Simulation summary

We ran LDA on ordered In$_{0.5}$Ga$_{0.5}$Se (P$\bar{3}$m1) (biaxially strained by -2.4% in the (0001) plane) and found that its orientationally averaged effective hole mass (harmonic average) is 0.217 m_e, its E$_{strained}$ − E$_{unstrained}$ is 10.42 meV atom⁻¹ and its ⟨σ$_{∥}$⟩ (tension positive) is -2.695 GPa.
When MgS (cubic, Fm-3m) is measured, the density is 2.68 g/cm³ (theoretical density). We ran r²SCAN on magnesium sulfide (P6$_{3}$mc) and found that its ρ$_{calc}$ is 2.063 g/cc, its mean nearest-neighbour (NN) spacing is 2.450 Å, its a-axis lattice constant is 4.015 Å, its c lattice constant is 13.00 Å and its avg. NN distance at the Mg site (4 neighbors) is 2.452 Å.